First-principles data

According to DFT-r2SCAN, ScHfIr2 intermetallic [P4/mmm, no. 123] has an E_f of -1.1 eV per atom. According to DFT-r2SCAN, a (10-11) slab of Nb4Rh intermetallic [R-3m, no. 166] (d_slab = 11.4 Å) has a work function Φ of 3.7 eV. According to DFT-r2SCAN, the (110) surface of Eu2RuH6 [Fm-3m] (10.4 Å film) (remark: doubtful: it includes the strain energy of another functional's geometry) has a surface energy γ of 0.8 J/m². At the HSE12 level, Zr incorporated on the vanadium sublattice (Zr_V) in tantalum vanadium carbide (TaV2C2) [R-3m, no. 166] (site fraction 1/14) shows a D(E) averaged from about 0.4 eV below to about 0.4 eV above EF of 0.310 states/eV per atom. At the DFT-PBEsol level, TiNi5 [Cmmm] shows a cell volume per atom of 11 A^3/atom. At the DFT-r2SCAN level, magnesium silver tin selenide (MgAg2SnSe4) [I-42m, no. 121] shows an electron effective mass of 0.10 m₀. According to DFT (LDA), a neutral Ca vacancy in NaCaCoH6 [F-43m] (36-atom cell) has a net spin magnetization integrated over the cell of 2 μB and a largest atomic spin magnetic moment of 0.438 μB. At the DFT-r2SCAN level, a (110) slab of Cs2Ga2As2O (~8 Å thick, indexed on the ordered crystal's axes, outermost Cs replaced by Rb) shows a CBM depth below vacuum of 1.8 eV. At the WC level, the Ge11C (100) surface [C2, no. 5] (d_slab = 4.1 Å) (remark: doubtful) shows a work function Φ of 4.6 eV. According to DFT-PBEsol, a neutral Sr-site vacancy (V_Sr) (8-fold site) in strontium indium phosphide (Sr8In2P) [P-1, no. 2] (supercell of 33 atoms) has a D(E) averaged from about 0.4 eV below to about 0.4 eV above EF of 0.930 states/eV per atom. At the TM level, Ta3Ir3RuAl intermetallic [I4/mmm, no. 139] shows a D(E) averaged from about 0.4 eV below to about 0.4 eV above EF of 0.692 states/eV per atom. At the r²SCAN+rVV10 level, Mn incorporated on the Pd sublattice (Mn_Pd) (site 2 of 3) in Pd3Au2Cu3 intermetallic [Pmmm, no. 47] (site fraction 1/12) shows a D(E) averaged from about 0.4 eV below to about 0.4 eV above EF of 0.395 states/eV per atom, a spin polarization around the Fermi energy of -3.87 %, a net spin magnetization integrated over the cell of 4.848 μB and a largest atomic spin magnetic moment of 4.269 μB. At the MS-PBEl level, the (11-20) surface of RuPt [R-3m] (6.8 Å film) shows a work function Φ of 4.8 eV. According to revTPSS, MgZn3Ge2Si2O12 [P1, no. 1] has an electron effective mass of 0.35 m₀. According to DFT-PBEsol, N incorporated on the O sublattice (N_O) in magnesium lanthanum niobium oxide (MgLa2NbO6) [R-3, no. 148] (site fraction 1/18) has a D(E) averaged from about 0.4 eV below to about 0.4 eV above EF of 0.435 states/eV per atom. According to DFT-r2SCAN, TiNi7 intermetallic [P-6m2, no. 187] has a lattice parameter a of 4.993 Å and a lattice constant c of 4.062 Å. According to mBEEF, Br incorporated on the I sublattice (Br_I) in H4NI [P4/nmm, no. 129] (site fraction 1/8) has a computed max. energy gap near EF of 4.652 eV and a computed ε(lowest unoccupied) − ε(highest occupied) of 4.652 eV. According to DFT-r2SCAN, Sc substituting for Zr (site 1 of 2) in a sheet of Zr4SnSe10 (25% Sc) has a work function Φ of 6.4 eV. At the MACE-MPA-0 (machine-learned potential) level, V4Rh4Co intermetallic [I4/mmm, no. 139] shows an E_f of -0.3 eV per atom. According to DFT-PBEsol, Mg2LaZn2Sn2 intermetallic [R-3m, no. 166] has a compression modulus of 57 GPa. According to PET-OMat-S (machine-learned potential), a neutral Al-site vacancy (V_Al) (site 2 of 3) in CaCu6Al6 intermetallic [C2/m, no. 12] (pure-element reservoirs, 26-atom supercell) has a formation energy of 1.6 eV. According to v2-sregTM, the (100) surface of CaRhPtGa2 [P4/nmm] (4.2 Å film) has a computed VBM–CBM gap of 0.0 eV. At the HSE06+D3 level, In5GaTeSe5 [Cm, no. 8] shows a computed VBM–CBM gap of 1.2 eV. At the PBEsol+D3(BJ) level, Sn incorporated on the Hg sublattice (Sn_Hg) in stannite Cu2HgSiTe4 (site fraction 1/4) shows a computed ε(lowest unoccupied) − ε(highest occupied) of 0.000 eV.